First-principles data

Crystal	Case	Functional	Remark	Result
cleavage of the In–P bond by HBr in water for the In(OH)₂(H₂O)-PH₂ cluster model of InP	3 further explicit waters, etchant at 1 mol/L, its parts already together, a path on which the metal first binds the new group	PBE0-D3(BJ)/SMD//B3LYP-D4	this method missed its lab check; includes the metal's uptake of water; the metal may hold too few waters	ΔG(INT1) at 25 °C relative to separated reactants (scissile bond intact, incoming non-water ligand coordinated to the metal) -71.9 kJ mol⁻¹; relative Gibbs energy of TS2 (3 H transfers, 25 °C, separated reactants = 0) 4.7 kJ mol⁻¹; Gibbs free energy change at 25 °C from the separated reactants to the second intermediate, with the bond intact and a new non-water ligand on the metal center -30.5 kJ mol⁻¹
aqueous-phase reaction of F⁻ with SiF₃-SiH₂F (Si cluster model) that breaks the Si-Si bond	3 further explicit waters, etchant at 1 mol/L, associative path	r2SCAN-D4/SMD//B3LYP-D4	this method missed its lab check	relative Gibbs energy of intermediate 1 (adduct, 25 °C, separated reactants = 0) -36.1 kJ mol⁻¹; free energy of the second transition state (formation of the Si–O bond) relative to the isolated reactants at 25 °C -23.1 kJ mol⁻¹; G_rel of intermediate 2 (adduct, 25 °C, reference: reactants at infinite separation) -30.4 kJ mol⁻¹; INT3 free energy at 25 °C referenced to infinitely separated reactants (after bond scission, with a new group on the reaction center) 3.6 kJ mol⁻¹; G(TS4) − G(separated reactants) at 25 °C (TS4 involving 2 H transfers) 9.9 kJ mol⁻¹; ΔGPC relative to isolated reactants (T = 25 °C) -153.4 kJ mol⁻¹
H₃PO₄-facilitated splitting of the Si–N linkage of Si(NH₂)F₂-NH₂ (a molecular model of silicon nitride) by water in aqueous media	3 further explicit waters, etchant at 1 mol/L, associative path	ωB97M-V/SMD//B3LYP-D4	this method missed its lab check	relative Gibbs energy of intermediate 1 (adduct, 25 °C, separated reactants = 0) -29.3 kJ mol⁻¹
Hf(OH)₃-NHHf(OH)₃ + HF₂⁻ reaction in water (Hf–N cleavage, cluster model of an oxidized Hf nitride surface)	3 further explicit waters, etchant at 1 mol/L, a path on which the metal first binds the new group	ωB97M-V/C-PCM//B3LYP-D4	this method missed its lab check; includes the metal's uptake of water; the metal may hold too few waters; forms with a further bridge, which can be much lower, were left out	ΔG(INT1) at 25 °C relative to separated reactants (scissile bond intact, incoming non-water ligand coordinated to the metal) -246.1 kJ mol⁻¹; free energy of the second transition state (formation of the Hf–F bond) relative to the isolated reactants at 25 °C -217.4 kJ mol⁻¹; Gibbs free energy change at 25 °C from the separated reactants to the second intermediate, with the bond intact and a new non-water ligand on the metal center -296.3 kJ mol⁻¹; ΔGPC relative to isolated reactants (T = 25 °C) -356.4 kJ mol⁻¹
H₃PO₄-assisted hydrolysis of the Si–F bond in Si(OH)₃-F in aqueous solution	3 further explicit waters, etchant at 1 mol/L, associative path	ωB97M-V/C-PCM//B3LYP-D4	this method missed its lab check	relative Gibbs energy of intermediate 1 (adduct, 25 °C, separated reactants = 0) 37.1 kJ mol⁻¹; ΔGPC relative to isolated reactants (T = 25 °C) 35.3 kJ mol⁻¹